First-principles data

RPBE on r2SCAN+rVV10 geometries gives a shorted AlN thin-film capacitor (wurtzite structure, (0001) orientation) with TiB₂(0001) electrodes terminated by titanium (8 cation planes in the film, lattice mismatch taken up by straining the AlB₂-type TiB₂, sharp-interface monodomain model) (remark: the same calculation in HSE06 missed its lab check) an electron Schottky barrier height with polarization pointing away from the interface of 0.45 eV, an electron Schottky barrier height with polarization pointing toward the interface of 2.31 eV, a hole barrier Φh at the interface with negative bound polarization charge of 3.94 eV and a hole barrier Φh at the interface with positive bound polarization charge of 2.08 eV.
r2SCAN+rVV10 gives the TiB₂/o-Hf₀.₅Zr₀.₅O₂/TiB₂ stack in short circuit ((001)-oriented Pca2_1 film, Ti-terminated (0001) electrodes) (8 cation planes in the ordered alloy film, lattice mismatch taken up by straining the AlB₂-type TiB₂, sharp-interface monodomain model, polarization relative to the cubic fluorite parent) (remark: the same calculation in HSE06 missed its lab check; a band edge is near the Fermi level in r2SCAN+rVV10, so carriers may spill into the film) an electron Schottky barrier height with polarization pointing away from the interface of 0.79 eV, an electron Schottky barrier height with polarization pointing toward the interface of 0.20 eV, a hole barrier Φh at the interface with negative bound polarization charge of 3.79 eV and a hole barrier Φh at the interface with positive bound polarization charge of 4.39 eV.
HSE06 band edges on the r2SCAN+rVV10 line-up gives a short-circuited V(001)/PbTiO₃(001)/V(001) capacitor with a tetragonal P4mm film (16 cation planes thick, ending in TiO2 below and PbO above, bcc V strained to fit the film, abrupt single-domain model, polarized toward the top interface) (remark: this method missed its lab check; the electrode is strained by up to 7.9%; carriers spilled into the film in r2SCAN+rVV10, so barriers and fields reflect a pinned band edge, not the interface) an electron Schottky barrier height with polarization pointing away from the interface of 0.41 eV, an electron Schottky barrier height with polarization pointing toward the interface of 0.52 eV, a hole barrier Φh at the interface with negative bound polarization charge of 2.55 eV and a hole barrier Φh at the interface with positive bound polarization charge of 2.44 eV.
RPBE on r2SCAN+rVV10 geometries predicts that the MoN/o-HfO₂/MoN stack in short circuit ((111)-oriented Pca2_1 film, Mo-terminated (0001) electrodes) (6 cation layers thick, NiAs-type MoN strained to match the film, abrupt interfaces, single domain, polarization referenced to cubic fluorite) (remark: the same calculation in HSE06 missed its lab check; the electrode is strained by up to 5.9%) has an electron Schottky barrier height with polarization pointing away from the interface of 1.56 eV, an electron Schottky barrier height with polarization pointing toward the interface of 1.47 eV, a hole barrier Φh at the interface with negative bound polarization charge of 2.98 eV and a hole barrier Φh at the interface with positive bound polarization charge of 3.08 eV.
spin-polarized r2SCAN+rVV10 on geometries relaxed without spin predicts that a shorted metal-ferroelectric-metal structure of Pca2_1 ZrO₂(001) with V(110) as top and bottom electrodes (ferroelectric thickness 8 cation layers, mismatch strain applied to the bcc V metal, abrupt junctions, one domain, P referred to centrosymmetric cubic fluorite) (remark: the same calculation in HSE06 missed its lab check; a band edge is near the Fermi level in r2SCAN+rVV10, so carriers may spill into the film) has an electron Schottky barrier height with polarization pointing away from the interface of 0.87 eV, an electron Schottky barrier height with polarization pointing toward the interface of 0.24 eV, a hole barrier Φh at the interface with negative bound polarization charge of 3.54 eV and a hole barrier Φh at the interface with positive bound polarization charge of 4.17 eV.
HSE06 band edges on the r2SCAN+rVV10 line-up predicts that a short-circuited Au(111)/wurtzite Al₀.₆₇Sc₀.₃₃N(0001)/Au(111) capacitor (8 cation monolayers, chemically ordered with zigzag rows of the minor cation, single-domain state, abrupt contacts to fcc Au strained onto the film) (remark: this method missed its lab check; an electrode reconstructed) has an electron Schottky barrier height with polarization pointing away from the interface of 2.48 eV, an electron Schottky barrier height with polarization pointing toward the interface of 1.76 eV, a hole barrier Φh at the interface with negative bound polarization charge of 1.50 eV and a hole barrier Φh at the interface with positive bound polarization charge of 2.23 eV.
LDA on r2SCAN+rVV10 geometries predicts that a short-circuited Pt(001)/PbTiO₃(001)/Pt(001) capacitor with a tetragonal P4mm film (17 cation planes thick, ending in TiO2, fcc Pt strained to fit the film, abrupt single-domain model) (remark: the same calculation in HSE06 missed its lab check; a band edge may be pinned at the Fermi level) has an electron Schottky barrier height with polarization pointing away from the interface of 0.59 eV, an electron Schottky barrier height with polarization pointing toward the interface of 0.11 eV, a hole barrier Φh at the interface with negative bound polarization charge of 1.02 eV and a hole barrier Φh at the interface with positive bound polarization charge of 1.51 eV.
LDA on r2SCAN+rVV10 geometries predicts that FE BaTiO₃ (tetragonal, P4mm, (001) orientation) between the Ru-terminated faces of two RuAl(001) electrodes shorted together (TiO₂-terminated film of 17 cation planes, RuAl electrodes (CsCl structure) coherently strained to the film, sharp interfaces, monodomain) (remark: the same calculation in HSE06 missed its lab check; the electrode is strained by up to 5.9%; carriers spilled into the film in r2SCAN+rVV10, so barriers and fields reflect a pinned band edge, not the interface) has an electron Schottky barrier height with polarization pointing away from the interface of 0.42 eV, an electron Schottky barrier height with polarization pointing toward the interface of -0.18 eV, a hole barrier Φh at the interface with negative bound polarization charge of 1.34 eV and a hole barrier Φh at the interface with positive bound polarization charge of 1.94 eV.
spin-polarized r2SCAN+rVV10 on geometries relaxed without spin predicts that a short-circuited Pt(111)/wurtzite Al₀.₆₇Sc₀.₃₃N(0001)/Pt(111) capacitor (8 cation planes thick, ordered alloy with zigzag chains of the rarer cation, fcc Pt strained to fit the film, abrupt single-domain model, with Mg in place of all the outermost cations at its top interface, polarized away from the top interface) (remark: the same calculation in HSE06 missed its lab check) has an electron Schottky barrier height with polarization pointing away from the interface of 2.17 eV, an electron Schottky barrier height with polarization pointing toward the interface of 2.11 eV, a hole barrier Φh at the interface with negative bound polarization charge of 1.10 eV and a hole barrier Φh at the interface with positive bound polarization charge of 1.16 eV.
RPBE on r2SCAN+rVV10 geometries gives a polar o-phase (Pca21) ZrO₂(001) capacitor with VO₂-terminated SrVO₃(001) top and bottom electrodes shorted together (8 cation planes thick, cubic perovskite SrVO3 strained to fit the film, abrupt single-domain model, polarization counted from cubic fluorite) (remark: the same calculation in HSE06 missed its lab check; the electrode is strained by up to 6.3%; an electrode reconstructed; sensitive to spin) an electron Schottky barrier height with polarization pointing away from the interface of 1.13 eV, an electron Schottky barrier height with polarization pointing toward the interface of 2.18 eV, a hole barrier Φh at the interface with negative bound polarization charge of 2.83 eV and a hole barrier Φh at the interface with positive bound polarization charge of 1.79 eV.
PBEsol with a finer k-mesh on r2SCAN+rVV10 geometries gives a shorted metal-ferroelectric-metal structure of Pca2_1 Hf₀.₅Zr₀.₅O₂(001) with Mo(110) as top and bottom electrodes (t = 8 cation layers, ordered alloy, εxx = εyy = -2%, bcc Mo strained to film, monodomain, abrupt interfaces, P = 0 for cubic fluorite) (remark: the same calculation in HSE06 missed its lab check) an electron Schottky barrier height with polarization pointing away from the interface of 1.62 eV, an electron Schottky barrier height with polarization pointing toward the interface of 1.67 eV, a hole barrier Φh at the interface with negative bound polarization charge of 2.42 eV and a hole barrier Φh at the interface with positive bound polarization charge of 2.37 eV.
LDA on r2SCAN+rVV10 geometries predicts that a hexagonal wurtzite Ga₀.₆₇Sc₀.₃₃N(0001) slab between the Ti-terminated (111) surfaces of two TiN electrodes shorted together (monodomain ordered-alloy slab of 8 cation planes, minority cations forming zigzag chains, NaCl-structure TiN strained to be commensurate with the slab) (remark: the same calculation in HSE06 missed its lab check; an interface reacted) has an electron Schottky barrier height with polarization pointing away from the interface of 1.18 eV, an electron Schottky barrier height with polarization pointing toward the interface of 0.51 eV, a hole barrier Φh at the interface with negative bound polarization charge of 1.87 eV and a hole barrier Φh at the interface with positive bound polarization charge of 2.54 eV.